Simulation summary

DFT (PBEsol) run on AgCo2F8Ga (Cmmm), Pb_{Ag} center, 1 of 4 replaced (remark: not the ground state) finished: net spin moment of the cell = 23 μB, largest spin moment on one atom = 2.520 μB
DFT (PBEsol) run on tetragonal strontium molybdate, In_{Sr} center, 1 of 4 replaced (remark: doubtful: it relaxed to a cell whose proportions differ from the given one's by over 8%) finished: net spin moment of the cell = 0.954 μB, largest spin moment on one atom = 0.352 μB
r2SCAN meta-GGA run on pyrochlore indium germanate, Ca_{In} center, 1 of 8 replaced finished: net spin moment of the cell = 1 μB, largest spin moment on one atom = 0.076 μB
vdW-DF-C09 run on ScOF (Fddd), Mg substituting for Sc, 1 in 8 finished: net spin moment of the cell = 1 μB, largest spin moment on one atom = 0.194 μB
rVV10 run on GeS2O8 (C2/m), P substituting for O (site 2 of 3), 1 in 24 finished: net spin moment of the cell = 1 μB, largest spin moment on one atom = 0.327 μB
DFT (PBEsol) run on BaLa2MnS5 (I4/mcm), Eu_{La} center, 1 of 8 replaced (remark: not the ground state) finished: net spin moment of the cell = 26 μB, largest spin moment on one atom = 6.606 μB
DFT (PBEsol) run on Cl2I2Nb (Immm), neutral V_{I} center (site 2 of 2), supercell size: 40 atoms finished: net spin moment of the cell = 0.974 μB, largest spin moment on one atom = 0.202 μB
r2SCAN+D3(BJ)-ATM run on Ba4CaF10 (I4/m), neutral V_{Ba} center, supercell size: 30 atoms finished: net spin moment of the cell = 2 μB, largest spin moment on one atom = 0.506 μB
r2SCAN meta-GGA run on LiO6Ti3 (R3), neutral V_{Ti} center (site 1 of 3), supercell size: 40 atoms finished: net spin moment of the cell = 0.000 μB, largest spin moment on one atom = 0.000 μB
r2SCAN+rVV10 run on MnO6WZn2 (R3), neutral F_{i} center, supercell size: 40 atoms (remark: not the ground state) finished: net spin moment of the cell = 19 μB, largest spin moment on one atom = 4.335 μB
HSE06 hybrid DFT run on PbFCl-type europium oxychloride, F_{O} center, 1 of 8 replaced finished: net spin moment of the cell = 49 μB
HISS run on W5Mo7 (C2/m), Mn substituting for W (next to 6 Mo and 2 W), 1 in 15 (remark: doubtful) finished: net spin moment of the cell = 3.342 μB
DFT (PBEsol) run on BaFeMnP2 (I-4m2), S_{P} center, 1 of 10 replaced (remark: doubtful) finished: net spin moment of the cell = 2.835 μB
rev-vdW-DF2 run on In4O12Sn3 (P1), Hg_{In} center (site 3 of 4), 1 of 8 replaced finished: net spin moment of the cell = 0.999 μB, largest spin moment on one atom = 0.222 μB
DFT (PBEsol) run on calcium titanate-type magnesium aluminate, C_{O} center (next to 3 Al), 4.17% C doping finished: net spin moment of the cell = 2 μB, largest spin moment on one atom = 0.996 μB
DFT (PBEsol) run on Bi2BrS4Sc (C2/m), neutral V_{Bi} center, supercell size: 48 atoms (remark: doubtful: it relaxed to a cell whose proportions differ from the given one's by over 8%) finished: net spin moment of the cell = 0.149 μB, largest spin moment on one atom = 0.036 μB
r2SCAN meta-GGA run on CdO6Zn5 (C2/m), neutral V_{Zn} center (site 3 of 3), supercell size: 24 atoms finished: net spin moment of the cell = 2 μB, largest spin moment on one atom = 0.188 μB
HSE06 hybrid DFT run on Cu2FeGeSe4 (Fmm2), Ga_{Ge} center, 1 of 4 replaced finished: net spin moment of the cell = 0.033 μB, largest spin moment on one atom = 3.419 μB
r2SCAN meta-GGA run on cubic barium zirconate, Hf_{Ba} center, 1 of 8 replaced (remark: doubtful: the moment doesn't fit the electron count, so bands are partly filled on this k-mesh) finished: net spin moment of the cell = 1.172 μB, largest spin moment on one atom = 0.480 μB
HSEsol run on CaRh2O6 (P-31m), neutral Rh vacancy, 27-atom cell finished: net spin moment of the cell = 15 μB, largest spin moment on one atom = 1.189 μB
r2SCAN+rVV10 run on YVO4 (yttrium orthovanadate) (I4_1/amd), Se_{V} center, 1 of 6 replaced finished: net spin moment of the cell = 1 μB, largest spin moment on one atom = 0.173 μB
DFT (PBEsol) run on Al8As4P3Sb (Pm), neutral V_{As} center (site 3 of 4), supercell size: 64 atoms finished: net spin moment of the cell = 1 μB, largest spin moment on one atom = 0.137 μB
SCAN run on BiK4Rb2Sb (P-6m2), Sr_{Rb} center (next to 3 Bi and 6 K), 12.5% Sr doping (remark: doubtful: the moment doesn't fit the electron count, so bands are partly filled on this k-mesh) finished: net spin moment of the cell = 0.750 μB, largest spin moment on one atom = 0.044 μB
r2SCAN meta-GGA run on Ti4AlN3 (P63/mmc), Ca substituting for Ti (3-fold site), 3.12% Ca (remark: doubtful: the moment doesn't fit the electron count, so bands are partly filled on this k-mesh) finished: net spin moment of the cell = 0.632 μB, largest spin moment on one atom = 0.046 μB
DFT (PBEsol) run on AsGaInSb (P3m1), Zn_{Ga} center, 1 of 9 replaced (remark: doubtful) finished: net spin moment of the cell = 0.382 μB, largest spin moment on one atom = 0.022 μB
r2SCAN+rVV10 run on γ-magnesium orthogermanate, Cd_{Ge} center, 1 of 8 replaced finished: net spin moment of the cell = 2 μB, largest spin moment on one atom = 0.307 μB
DFT (PBEsol) run on beta-iron disilicide, Ta_{Fe} center (site 2 of 2), 1 of 16 replaced finished: net spin moment of the cell = 0.996 μB, largest spin moment on one atom = 0.305 μB
PBEsol+SOC run on CdC4N2H4Cl2 (C2/m), Te_{Cl} center, 1 of 4 replaced (remark: doubtful: the moment doesn't fit the electron count, so bands are partly filled on this k-mesh) finished: net spin moment of the cell = 0.699 μB, largest spin moment on one atom = 0.335 μB, largest orbital moment on one atom, in size = 0.041 μB
r2SCAN meta-GGA run on Ba2LaO6Ru (R-3), Cl_{O} center, 1 of 18 replaced (remark: not the ground state) finished: net spin moment of the cell = 8 μB, largest spin moment on one atom = 1.748 μB
DFT (PBEsol) run on Cd3S2Se (Fdd2), Sb substituting for Se, 1 in 4 (remark: doubtful: the moment doesn't fit the electron count, so bands are partly filled on this k-mesh) finished: net spin moment of the cell = 0.776 μB, largest spin moment on one atom = 0.209 μB
SCAN run on Ag3PSe4 (Pmn21), Si substituting for Se (site 1 of 3), 12.5% Si (remark: doubtful) finished: net spin moment of the cell = 0.355 μB, largest spin moment on one atom = 0.076 μB
DFT-LDA run on ferroelectric LiNbO3 (R3c), Zn substituting for Li, 1 in 8 (remark: doubtful) finished: net spin moment of the cell = 0.011 μB, largest spin moment on one atom = 0.002 μB